crystal & system & method & remark & result \\
\hline
second transition state in the aqueous oxidation of the Ge-H bond of Ge(SiH3)F2-H (a cluster model of SiGe) by H2O2 & 3 further explicit waters, etchant at 1 mol/L, multistep oxidation; at this point: H-O forms, Ge-H breaks and O-O breaks & ωB97M-V/SMD//B3LYP-D4 & probably too high, as this functional overestimates saddles with a long O-O bond & Wiberg index of the scissile Ge–H bond to the leaving group 0.63; IAO net charge q(Ge) of the central atom 1.17 e; leaving H atom charge (IAO) -0.03 e \\
transition state in the aqueous cleavage of the Ge-H bond of GeH(GeH3)2-H (a cluster model of germanium) by water & 2 further explicit waters, in pure water, direct path with no adduct; at this point: Ge-O forms, Ge-H breaks and H transfer & ωB97M-V/SMD//B3LYP-D4 & - & Wiberg index of the scissile Ge–H bond to the leaving group 0.76; IAO net charge q(Ge) of the central atom 0.25 e; leaving H atom charge (IAO) -0.21 e; Ge-O Wiberg bond order (forming bond) 0.16 \\
the transition state in the aqueous oxidation of the Ge-H bond of Ge(GeH3)(OH)2-H (a cluster model of germanium) by H2O2 & 3 further explicit waters, etchant at 1 mol/L, one-step oxidation; at this point: Ge-O forms, H-O forms, Ge-H breaks, O-O breaks and 4 H transfers & ωB97M-V/SMD//B3LYP-D4 & probably too high, as this functional overestimates saddles with a long O-O bond & Wiberg index of the scissile Ge–H bond to the leaving group 0.57; IAO net charge q(Ge) of the central atom 1.06 e; leaving H atom charge (IAO) 0.01 e; Ge-O Wiberg bond order (forming bond) 0.11 \\
intermediate in the aqueous cleavage of the Ge-H bond of Ge(SiH3)2(OH)-H (a cluster model of SiGe) by F⁻ & 3 further explicit waters, etchant at 1 mol/L, associative path; at this point: adduct & ωB97M-V/SMD//B3LYP-D4 & - & Wiberg index of the scissile Ge–H bond to the leaving group 0.94; IAO net charge q(Ge) of the central atom 0.50 e; leaving H atom charge (IAO) -0.09 e; Wiberg bond index of the newly formed Ge–F bond 0.17 \\
the intermediate in the aqueous oxidation of the Ge-H bond of Ge(GeH3)F2-H (a cluster model of germanium) by HO2⁻ & 3 further explicit waters, etchant at 1 mol/L, multistep oxidation; at this point: adduct & ωB97M-V/SMD//B3LYP-D4 & - & Wiberg index of the scissile Ge–H bond to the leaving group 0.91; IAO net charge q(Ge) of the central atom 1.06 e; leaving H atom charge (IAO) -0.10 e; Wiberg bond index of the newly formed Ge–O bond 0.63 \\
the transition state in the aqueous oxidation of the Ge-H bond of GeH(GeH3)2-H (a cluster model of germanium) by HO2⁻ & 1 further explicit water, etchant at 1 mol/L, one-step oxidation; at this point: Ge-O forms, H-O forms, Ge-H breaks and O-O breaks & ωB97M-V/SMD//B3LYP-D4 & probably too high, as this functional overestimates saddles with a long O-O bond & Wiberg index of the scissile Ge–H bond to the leaving group 0.65; IAO net charge q(Ge) of the central atom 0.16 e; leaving H atom charge (IAO) 0.07 e; Ge-O Wiberg bond order (forming bond) 0.19 \\
transition state in the aqueous oxidation of the Ge-H bond of GeH(GeH3)(OH)-H (a cluster model of germanium) by H2O2 & 3 further explicit waters, etchant at 1 mol/L, one-step oxidation; at this point: Ge-O forms, H-O forms, Ge-H breaks, O-O breaks and 4 H transfers & ωB97M-V/SMD//B3LYP-D4 & probably too high, as this functional overestimates saddles with a long O-O bond & Wiberg index of the scissile Ge–H bond to the leaving group 0.59; IAO net charge q(Ge) of the central atom 0.75 e; leaving H atom charge (IAO) 0.01 e; Ge-O Wiberg bond order (forming bond) 0.11 \\
second transition state in the aqueous cleavage of the Ge-H bond of GeF3-H by HF & 3 further explicit waters, etchant at 1 mol/L, associative path; at this point: Ge-F forms and H transfer & ωB97M-V/SMD//B3LYP-D4 & - & Wiberg index of the scissile Ge–H bond to the leaving group 0.88; IAO net charge q(Ge) of the central atom 1.61 e; leaving H atom charge (IAO) -0.09 e; Ge-F Wiberg bond order (forming bond) 0.09 \\
aqueous-phase Ge(GeH3)2(OH)-H & before any attack on the bond shown by the dash & ωB97M-V/SMD//B3LYP-D4 & - & Wiberg index of the scissile Ge–H bond to the leaving group 0.95; IAO net charge q(Ge) of the central atom 0.59 e; leaving H atom charge (IAO) -0.09 e; E(HOMO) -9.004 eV; E_LUMO (possibly a diffuse state) 1.026 eV \\
transition state in the aqueous oxidation of the Ge-H bond of GeH(SiH3)2-H (a cluster model of SiGe) by peracetic acid & 3 further explicit waters, etchant at 1 mol/L, one-step oxidation; at this point: Ge-O forms, H-O forms, Ge-H breaks, O-O breaks and 2 H transfers & ωB97M-V/SMD//B3LYP-D4 & probably too high, as this functional overestimates saddles with a long O-O bond & Wiberg index of the scissile Ge–H bond to the leaving group 0.67; IAO net charge q(Ge) of the central atom 0.10 e; leaving H atom charge (IAO) 0.03 e; Ge-O Wiberg bond order (forming bond) 0.11 \\
second transition state in the aqueous oxidation of the Ge-H bond of Ge(SiH3)F2-H (a cluster model of SiGe) by peracetic acid & 3 further explicit waters, etchant at 1 mol/L, multistep oxidation; at this point: H-O forms, Ge-H breaks, O-O breaks and H transfer & ωB97M-V/SMD//B3LYP-D4 & probably too high, as this functional overestimates saddles with a long O-O bond & Wiberg index of the scissile Ge–H bond to the leaving group 0.58; IAO net charge q(Ge) of the central atom 1.19 e; leaving H atom charge (IAO) -0.01 e \\
transition state in the aqueous cleavage of the Ge-H bond of GeH(GeH3)(OH)-H (a cluster model of germanium) by HF2⁻ & 3 further explicit waters, etchant at 1 mol/L, direct path with no adduct; at this point: Ge-F forms, Ge-H breaks and H transfer & ωB97M-V/SMD//B3LYP-D4 & - & Wiberg index of the scissile Ge–H bond to the leaving group 0.34; IAO net charge q(Ge) of the central atom 0.94 e; leaving H atom charge (IAO) -0.28 e; Ge-F Wiberg bond order (forming bond) 0.39 \\
the first transition state in the aqueous cleavage of the Ge-H bond of GeH(SiH3)(OH)-H (a cluster model of SiGe) by OH⁻ & 3 further explicit waters, etchant at 1 mol/L, associative path; at this point: Ge-O forms and H transfer & ωB97M-V/SMD//B3LYP-D4 & - & Wiberg index of the scissile Ge–H bond to the leaving group 0.94; IAO net charge q(Ge) of the central atom 0.64 e; leaving H atom charge (IAO) -0.10 e; Ge-O Wiberg bond order (forming bond) 0.21 \\
transition state in the aqueous cleavage of the Ge-H bond of GeH(GeH3)2-H (a cluster model of germanium) by HF2⁻ & 6 further explicit waters, etchant at 1 mol/L, direct path with no adduct; at this point: Ge-F forms, Ge-H breaks and H transfer & ωB97M-V/SMD//B3LYP-D4 & - & Wiberg index of the scissile Ge–H bond to the leaving group 0.32; IAO net charge q(Ge) of the central atom 0.43 e; leaving H atom charge (IAO) -0.23 e; Ge-F Wiberg bond order (forming bond) 0.34 \\
intermediate in the aqueous cleavage of the Ge-H bond of Ge(GeH3)2F-H (a cluster model of germanium) by water & 3 further explicit waters, in pure water, associative path; at this point: adduct & ωB97M-V/SMD//B3LYP-D4 & - & Wiberg index of the scissile Ge–H bond to the leaving group 0.94; IAO net charge q(Ge) of the central atom 0.58 e; leaving H atom charge (IAO) -0.08 e; Wiberg bond index of the newly formed Ge–O bond 0.16 \\
second transition state in the aqueous oxidation of the Ge-H bond of Ge(SiH3)2F-H (a cluster model of SiGe) by H2O2 & 3 further explicit waters, etchant at 1 mol/L, multistep oxidation; at this point: Ge-O forms, H-O forms, Ge-H breaks and O-O breaks & ωB97M-V/SMD//B3LYP-D4 & probably too high, as this functional overestimates saddles with a long O-O bond & Wiberg index of the scissile Ge–H bond to the leaving group 0.66; IAO net charge q(Ge) of the central atom 0.64 e; leaving H atom charge (IAO) -0.03 e \\
the first transition state in the aqueous cleavage of the Ge-H bond of Ge(SiH3)2F-H (a cluster model of SiGe) by OH⁻ & 3 further explicit waters, etchant at 1 mol/L, associative path; at this point: Ge-O forms and 2 H transfers & ωB97M-V/SMD//B3LYP-D4 & - & Wiberg index of the scissile Ge–H bond to the leaving group 0.94; IAO net charge q(Ge) of the central atom 0.53 e; leaving H atom charge (IAO) -0.08 e; Ge-O Wiberg bond order (forming bond) 0.15 \\
transition state in the aqueous cleavage of the Ge-H bond of GeH(GeH3)(OH)-H (a cluster model of germanium) by HF & 3 further explicit waters, etchant at 1 mol/L, direct path with no adduct; at this point: Ge-F forms, Ge-H breaks and 4 H transfers & ωB97M-V/SMD//B3LYP-D4 & - & Wiberg index of the scissile Ge–H bond to the leaving group 0.40; IAO net charge q(Ge) of the central atom 0.94 e; leaving H atom charge (IAO) -0.25 e; Ge-F Wiberg bond order (forming bond) 0.42 \\
transition state in the aqueous oxidation of the Ge-H bond of Ge(GeH3)2(OH)-H (a cluster model of germanium) by H2O2 & 3 further explicit waters, etchant at 1 mol/L, one-step oxidation; at this point: Ge-O forms, H-O forms, Ge-H breaks, O-O breaks and H transfer & ωB97M-V/SMD//B3LYP-D4 & probably too high, as this functional overestimates saddles with a long O-O bond & Wiberg index of the scissile Ge–H bond to the leaving group 0.61; IAO net charge q(Ge) of the central atom 0.59 e; leaving H atom charge (IAO) 0.01 e; Ge-O Wiberg bond order (forming bond) 0.11 \\
the first transition state in the aqueous cleavage of the Ge-H bond of Ge(GeH3)(OH)2-H (a cluster model of germanium) by HF & 3 further explicit waters, etchant at 1 mol/L, associative path; at this point: Ge-F forms and 2 H transfers & ωB97M-V/SMD//B3LYP-D4 & - & Wiberg index of the scissile Ge–H bond to the leaving group 0.91; IAO net charge q(Ge) of the central atom 1.06 e; leaving H atom charge (IAO) -0.11 e; Ge-F Wiberg bond order (forming bond) 0.20 \\
first transition state in the aqueous cleavage of the Ge-H bond of Ge(SiH3)(OH)2-H (a cluster model of SiGe) by water & 3 further explicit waters, in pure water, associative path; at this point: Ge-O forms and 2 H transfers & ωB97M-V/SMD//B3LYP-D4 & - & Wiberg index of the scissile Ge–H bond to the leaving group 0.89; IAO net charge q(Ge) of the central atom 0.98 e; leaving H atom charge (IAO) -0.13 e; Ge-O Wiberg bond order (forming bond) 0.45 \\
first transition state in the aqueous cleavage of the Ge-H bond of GeH(GeH3)2-H (a cluster model of germanium) by OH⁻ & 2 further explicit waters, etchant at 1 mol/L, associative path; at this point: Ge-O forms & ωB97M-V/SMD//B3LYP-D4 & - & Wiberg index of the scissile Ge–H bond to the leaving group 0.93; IAO net charge q(Ge) of the central atom 0.49 e; leaving H atom charge (IAO) -0.11 e; Ge-O Wiberg bond order (forming bond) 0.45 \\
intermediate in the aqueous cleavage of the Ge-H bond of Ge(OH)3-H by HF2⁻ & 3 further explicit waters, etchant at 1 mol/L, associative path; at this point: adduct & ωB97M-V/SMD//B3LYP-D4 & - & Wiberg index of the scissile Ge–H bond to the leaving group 0.86; IAO net charge q(Ge) of the central atom 1.49 e; leaving H atom charge (IAO) -0.14 e; Wiberg bond index of the newly formed Ge–F bond 0.42 \\
transition state in the aqueous cleavage of the Ge-H bond of GeH(GeH3)2-H (a cluster model of germanium) by HF & 2 further explicit waters, etchant at 1 mol/L, direct path with no adduct; at this point: Ge-F forms, Ge-H breaks and H transfer & ωB97M-V/SMD//B3LYP-D4 & - & Wiberg index of the scissile Ge–H bond to the leaving group 0.49; IAO net charge q(Ge) of the central atom 0.42 e; leaving H atom charge (IAO) -0.25 e; Ge-F Wiberg bond order (forming bond) 0.30 \\
first transition state in the aqueous cleavage of the Ge-H bond of GeH(SiH3)(OH)-H (a cluster model of SiGe) by HF2⁻ & 3 further explicit waters, etchant at 1 mol/L, associative path; at this point: Ge-F forms and 2 H transfers & ωB97M-V/SMD//B3LYP-D4 & - & Wiberg index of the scissile Ge–H bond to the leaving group 0.93; IAO net charge q(Ge) of the central atom 0.64 e; leaving H atom charge (IAO) -0.11 e; Ge-F Wiberg bond order (forming bond) 0.10 \\
intermediate in the aqueous oxidation of the Ge-H bond of Ge(SiH3)F2-H (a cluster model of SiGe) by H2O2 & 3 further explicit waters, etchant at 1 mol/L, multistep oxidation; at this point: adduct & ωB97M-V/SMD//B3LYP-D4 & - & Wiberg index of the scissile Ge–H bond to the leaving group 0.91; IAO net charge q(Ge) of the central atom 1.06 e; leaving H atom charge (IAO) -0.10 e; Wiberg bond index of the newly formed Ge–O bond 0.60 \\
first intermediate in the aqueous cleavage of the Ge-H bond of Ge(GeH3)F2-H (a cluster model of germanium) by F⁻ & 3 further explicit waters, etchant at 1 mol/L, associative path; at this point: adduct & ωB97M-V/SMD//B3LYP-D4 & - & Wiberg index of the scissile Ge–H bond to the leaving group 0.91; IAO net charge q(Ge) of the central atom 1.14 e; leaving H atom charge (IAO) -0.10 e \\
second transition state in the aqueous oxidation of the Ge-H bond of GeH(SiH3)(OH)-H (a cluster model of SiGe) by HO2⁻ & 3 further explicit waters, etchant at 1 mol/L, multistep oxidation; at this point: H-O forms, Ge-H breaks and O-O breaks & ωB97M-V/SMD//B3LYP-D4 & probably too high, as this functional overestimates saddles with a long O-O bond & Wiberg index of the scissile Ge–H bond to the leaving group 0.59; IAO net charge q(Ge) of the central atom 0.77 e; leaving H atom charge (IAO) -0.03 e \\
first transition state in the aqueous cleavage of the Ge-H bond of Ge(SiH3)(OH)2-H (a cluster model of SiGe) by OH⁻ & 3 further explicit waters, etchant at 1 mol/L, associative path; at this point: Ge-O forms and H transfer & ωB97M-V/SMD//B3LYP-D4 & - & Wiberg index of the scissile Ge–H bond to the leaving group 0.90; IAO net charge q(Ge) of the central atom 1.01 e; leaving H atom charge (IAO) -0.12 e; Ge-O Wiberg bond order (forming bond) 0.09 \\
third transition state in the aqueous oxidation of the Ge-H bond of GeF3-H by HO2⁻ & 3 further explicit waters, etchant at 1 mol/L, multistep oxidation; at this point: Ge-O forms & ωB97M-V/SMD//B3LYP-D4 & - & Wiberg index of the scissile Ge–H bond to the leaving group 0.85; IAO net charge q(Ge) of the central atom 1.56 e; leaving H atom charge (IAO) -0.14 e; Ge-O Wiberg bond order (forming bond) 0.06 \\
first intermediate in the aqueous cleavage of the Ge-H bond of Ge(GeH3)(OH)2-H (a cluster model of germanium) by F⁻ & 3 further explicit waters, etchant at 1 mol/L, associative path; at this point: adduct & ωB97M-V/SMD//B3LYP-D4 & - & Wiberg index of the scissile Ge–H bond to the leaving group 0.89; IAO net charge q(Ge) of the central atom 1.06 e; leaving H atom charge (IAO) -0.13 e; Wiberg bond index of the newly formed Ge–F bond 0.29 \\
the second intermediate in the aqueous cleavage of the Ge-H bond of GeF3-H by HF & 3 further explicit waters, etchant at 1 mol/L, associative path; at this point: adduct & ωB97M-V/SMD//B3LYP-D4 & - & Wiberg index of the scissile Ge–H bond to the leaving group 0.85; IAO net charge q(Ge) of the central atom 1.59 e; leaving H atom charge (IAO) -0.15 e; Wiberg bond index of the newly formed Ge–O bond 0.30 \\